Simulation summary

* IrO2 [P42/mnm], F substituting for O, 1 in 16: DFT (PBEsol) electronic DOS in a window of about ±0.4 eV centered on the Fermi energy 0.462 states/eV per atom
* TiNbO4 [P-421m], neutral vacancy on the oxygen sublattice (VO) (next to 1 Nb and 2 Ti), calculated in a cell of 24 atoms: DFT-LDA electronic DOS in a window of about ±0.4 eV centered on the Fermi energy 0.593 states/eV per atom
* GaAlNAs [P3m1], antimony-on-arsenic substitution (SbAs), 1 in every 9 substituted: LAK electronic DOS in a window of about ±0.4 eV centered on the Fermi energy 0.122 states/eV per atom
* SnCuO2 [Pm]: DFT (PBE) electronic DOS in a window of about ±0.4 eV centered on the Fermi energy 0.389 states/eV per atom
* TiMoN2 [P-3m1], neutral vacancy on the titanium sublattice (VTi), calculated in a cell of 36 atoms: DFT (PBEsol) electronic DOS in a window of about ±0.4 eV centered on the Fermi energy 0.451 states/eV per atom
* WP [I41md], selenium-on-phosphorus substitution (SeP), 1 in every 18 substituted: DFT (PBEsol) electronic DOS in a window of about ±0.4 eV centered on the Fermi energy 0.514 states/eV per atom
* In2PSb [R3m]: WC (remark: doubtful) electronic DOS in a window of about ±0.4 eV centered on the Fermi energy 0.058 states/eV per atom
* Ta2ZnS4 [P-3m1], Ni substituting for Zn, 1 in 4: PBE+D3(BJ) (remark: doubtful) electronic DOS in a window of about ±0.4 eV centered on the Fermi energy 0.226 states/eV per atom, spin polarization ratio near the Fermi energy -23.62 %
* Nb3As [Pm-3n]: DFT (PBEsol) electronic DOS in a window of about ±0.4 eV centered on the Fermi energy 0.558 states/eV per atom
* MnFeTi2O6 [R3], Zr substituting for Ti (site 2 of 2), 1 in 8: DFT (PBEsol) (remark: not the ground state) electronic DOS in a window of about ±0.4 eV centered on the Fermi energy 0.419 states/eV per atom, spin polarization ratio near the Fermi energy -63.75 %, cell spin magnetic moment 36 Bohr magnetons, maximum site-projected spin moment 3.818 Bohr magnetons
* WC-type MoN [P-6m2]: DFT-LDA electronic DOS in a window of about ±0.4 eV centered on the Fermi energy 0.521 states/eV per atom
* famatinite Cu3SbS4 [I-42m], Zn substituting for Cu (site 2 of 2), 16.7% Zn: r2SCAN meta-GGA electronic DOS in a window of about ±0.4 eV centered on the Fermi energy 0.307 states/eV per atom
* BeCo2Si [Fm-3m], neutral Be vacancy, 32-atom cell: DFT (PBEsol) (remark: doubtful) electronic DOS in a window of about ±0.4 eV centered on the Fermi energy 0.333 states/eV per atom
* Ag3Zn2 [R-3m], Mg substituting for Zn, 1 in 14: DFT (PBE) electronic DOS in a window of about ±0.4 eV centered on the Fermi energy 0.286 states/eV per atom
* TiSiTaC3 [Imm2]: DFT (PBE) electronic DOS in a window of about ±0.4 eV centered on the Fermi energy 0.364 states/eV per atom
* TaNb2CN2 [P-6m2], tungsten-on-niobium substitution (WNb), 1 in every 8 substituted: DFT (PBEsol) electronic DOS in a window of about ±0.4 eV centered on the Fermi energy 0.335 states/eV per atom